When the reaction SiMe3(NMe2) → SiMe3* + NMe2* (opening one of the surface's Si-O bonds; SiMe3(NMe2) = (dimethylamino)trimethylsilane) on α-cristobalite SiO2(101) with 4.9 Cl per nm² (1.63 nm² cell, gas at 10 Pa) is calculated with transition-state theory on optB88-vdW//r²SCAN+rVV10 (remark: r2SCAN+rVV10 missed its lab check on sticking probabilities; the product can fall back, so it assumes a further step that takes 1 s; with estimated vibrations), the log10 of the net rate per site in s⁻¹ at 150 °C, ignoring competing reactions is -40.4, the log10 of the net rate per site in s⁻¹ at 250 °C, ignoring competing reactions is -35.8, the log10 of the net rate per site in s⁻¹ at 350 °C, ignoring competing reactions is -32.7 and the log10 of the net rate per site in s⁻¹ at 450 °C, ignoring competing reactions is -30.4.
When the reaction HfCp(OMe)3 → C8H13HfO3* + H* (by C-H scission; HfCp(OMe)3 = (cyclopentadienyl)trimethoxohafnium) at a full inhibitor layer of acetic acid (bound by AcOH → C2H3O2* + ½ H2; 7.4 per nm²) on clean W(110) (lateral cell area 1.48 nm², under 10 Pa of gas) is calculated with transition-state theory on r²SCAN+rVV10 (remark: not checked against measurements; assumes that the H is carried off; the inhibitors move aside, over an unknown barrier; with estimated vibrations), the log10 of the net rate per site in s⁻¹ at 150 °C, ignoring competing reactions is -32.6, the log10 of the net rate per site in s⁻¹ at 250 °C, ignoring competing reactions is -27.8 and the log10 of the net rate per site in s⁻¹ at 350 °C, ignoring competing reactions is -24.5.